Simulation summary

r2SCAN ΔSCF on r2SCAN+rVV10 geometries predicts that a Cl atom (in Cl3GeH2HfO3; bonded to Hf; accepting an H bond from O; one of 3 alike) of the adsorbed product of the step Ge-O-H* + HfCl4 → Ge-O-HfCl3* + HCl (earlier: GeCl4 binds at O-H and loses Cl as HCl, then H2O replaces the grafted group's Cl with OH, releasing HCl (three times)) on (101) face of alpha-cristobalite SiO2 carrying 4.9 hydroxyls per square nanometre as single silanols (coverage 0.61 × 10¹⁴ cm⁻²) (remark: not checked against measurements; the product may have lower forms) has a Cl 2p3/2 binding energy minus that of Cl bonded to Hf in gaseous HfCl4 of -1.57 eV, a Cl 2p3/2 XPS shift due to initial-state effects, relative to Hf-bound Cl in HfCl4 vapor of -0.84 eV and a screening contribution to the Cl 2p3/2 binding energy shift with respect to Cl bound to Hf in gaseous HfCl4 of -0.73 eV. PBEsol ΔSCF on r2SCAN+rVV10 geometries predicts that a Cl atom (bonded to 3 F) of intact adsorbed ClF3 on a-Al2O3 (7.2 OH/nm²) (coverage 0.90 × 10¹⁴ cm⁻²) (remark: not checked against measurements; one small patch, and a learned potential made the glass; the surface is metastable, as it has a lower form; at best metastable, as a reacted form is lower; less sure, as electrons probably drifted into a level that the hole pulls down; functionals disagree widely) has a ΔE_B(Cl 2p3/2) relative to Cl bound to 3 F in ClF3(g) of -3.47 eV. HSE06 ΔSCF on r2SCAN+rVV10 geometries predicts that a Cl atom (in Cl4MoO; bonded to Mo, and to Hf of the surface) of reacted MoOCl4 (split into Cl3MoO (on O) and Cl (on Hf)) on amorphous HfO2 with 6.7 OH per nm² (coverage 0.84 per nm²) (remark: not checked against measurements; one small patch, and a learned potential made the glass; other products may be lower) has a Cl 2p3/2 binding energy minus that of Cl bonded to Mo in gaseous MoOCl4 of -2.97 eV.